DFT results

We ran r²SCAN+rVV10 on Sn3O4 in P21/c, #14 and found that its theoretical energy band gap is 1.79 eV. Experimentally, Sn3O4 (phase not stated) has a band gap of 2.9 eV (approximate value).
When DyTmCO in R3m is calculated with r2SCAN (remark: 4f moments left out), the magnetization M is 0.00 Bohr magnetons per atom.
We ran r²SCAN+rVV10 on ThCu2N2 in I41/amd, #141 (NSP calculation) and found that its density is 9.34 g/cm3 and its atomisation energy per atom is 5.56 eV atom⁻¹.
We ran HSEsol on Cs2Ba3GeCl4 in Immm and found that its E_f is -1.84 eV atom⁻¹.
When AlPd6Ge2 in P-62m, #189 is calculated with PBE, the mean atomic volume is 15.3 A^3/atom.
When gamma-MoC is calculated with r2SCAN, the K_0 is 364 GPa.
When AlInCs2H6 in C2/m, #12 is calculated with r2SCAN, the mean atomic volume is 22.4 A^3/atom.
We ran PBE on PtCs2 in P63/mmc, #194 and found that its mean atomic volume is 40.3 A^3/atom.
We ran r2SCAN on OsOF3 in Cc and found that its magnetization M is 0.00 Bohr magnetons per atom.
We ran r²SCAN+rVV10 on SnPtU in F-43m, #216 and found that its maximum local magnetic moment is 1.99 μ_B, its spontaneous magnetization is 0.00 T and its energy of the lowest non-ferromagnetic order relative to the ferromagnetic state is -39 meV per magnetic atom.
When Ag2BaSnTe4 in I222 is calculated with r2SCAN, the mean atomic volume is 34.7 A^3/atom.
We ran r²SCAN+U on FeRb2Cl4 in I4/mmm, #139 and found that its density is 3.02 g/cm3 and its E_hull (compound itself excluded from the hull) is -11 meV/atom.
We ran r²SCAN+rVV10 on GdHBr in R3m, #160 and found that its magnetization M is 2.67 Bohr magnetons per atom.
When Rb3ZnP2H in Cm is calculated with r2SCAN, the r2SCAN electronic dielectric constant is 3.54.
We ran r2SCAN on carobbiite (KF) and found that its theoretical energy band gap is 6.87 eV. As measured, it has a band gap of 11.0 eV (rock-salt, approximate).
When SrIr2S4 in Fd-3m is calculated with r2SCAN, the density is 6.66 g/cm3 and the atomisation energy per atom is 4.84 eV atom⁻¹.